Computed values

r2SCAN meta-GGA run on orthorhombic Y2Ni2Ga intermetallic (Immm) finished: Δ_SC = 0.032 meV, London length λ_L = 59 nm, coherence length in the superconducting state = 2100 nm, electronic specific heat coefficient γ including electron-phonon enhancement = 9.1 mJ/(K² mol of formula units), Fermi-level density of states g(E_F) summed over spin = 0.56 per eV per atom, plasma energy ħω_p = 3.9 eV
r²SCAN + spin-orbit coupling run on orthorhombic GaF3 (gallium fluoride) (Cmcm), hole transport (remark: The holes are so heavy that they may hop rather than move in bands, which the calculation assumes) finished: peak thermoelectric power factor per relaxation time at room temperature = 6.7 ×10¹⁰ W/(m K² s), peak thermoelectric power factor per relaxation time at 600 K = 8.6 ×10¹⁰ W/(m K² s), peak thermoelectric power factor per relaxation time at 900 K = 9.4 ×10¹⁰ W/(m K² s)
r2SCAN meta-GGA run on Sr2GdO4 (Pbam), at 300 K finished: phonon frequency below which 50% of the heat is carried = 59 1/cm, phonon frequency below which 90% of the heat is carried = 151 1/cm
r²SCAN+rVV10 run on orthorhombic Ba2MgBiSb (barium magnesium bismuth antimonide) (Cmc21) finished: maximum phonon frequency = 241 1/cm, highest zone-centre LO frequency = 236 1/cm, average phonon frequency ⟨ω⟩ = 103 1/cm, Debye temperature θ_D from the average phonon frequency = 198 K, largest gap in the vibrational density of states (VDOS) = 23 1/cm, zero-point energy correction = 19.2 meV atom⁻¹